WTiO4 (I-4m2) | PBE | lowest Γ-point phonon frequency excluding acoustic modes (imaginary reported as negative) 123.6 cm^-1
Co₂Rh (P-3m1) | SevenNet-0 (machine-learned potential) | lowest Γ-point phonon frequency excluding acoustic modes (imaginary reported as negative) 55.57 cm^-1
CoMoSi (F-43m) | PET-OMat-S (machine-learned potential) | lowest Γ-point phonon frequency excluding acoustic modes (imaginary reported as negative) 257.1 cm^-1
ordered Mg₀.₅Zn₀.₅Se (R-3m) | MACE-MPA-0 (machine-learned potential) | lowest Γ-point phonon frequency excluding acoustic modes (imaginary reported as negative) 67.72 cm^-1